| crystal | symmetry | case | theory | remark | k_stretch(Cd–Ge) for the 4 nearest Ge atoms [eV/Å²] |
|---|---|---|---|---|---|
| diamond-cubic Ge | Fd-3m | Cd on a lattice site (Cd(Ge)), net charge -2 e | PBEsol | the host's gap nearly or wholly closes in this functional; sensitive to a small gap between the defect's levels | 6.9 |